Compound; Space group; Functional; Remark; Result
Hf4Nb4InGa; Cmmm; GGA-PBEsol; without LO-TO splitting; top optical phonon 223 cm-1
Pb5CdS6; C2/m; GGA-PBEsol; -; lowest optical phonon at the zone centre (negative if imaginary) 47.93 cm⁻¹